Calculated properties

When an O atom (bonded to 1 In, 1 Ga and 2 Zn; to 1 Ga and 2 Zn without the defect; 3.64 Å from the defect) at an O vacancy holding one H (charge -1; as H on metal; the missing O was bonded to 1 In, 2 Ga and 1 Zn; nearest metals Ga at 1.8 Å, Ga at 2.1 Å, In at 2.3 Å, Zn at 2.4 Å and In at 3.7 Å) in amorphous InGaZnO4 is calculated with DFT (r2SCAN) (remark: such values missed their lab check; a learned potential made the glass; metals trap two of the electrons, and in HSE06 such forms are almost never as stable as charge +1), the ¹⁷O quadrupolar coupling constant C_Q is -4.25 MHz and the EFG asymmetry parameter η is 0.75.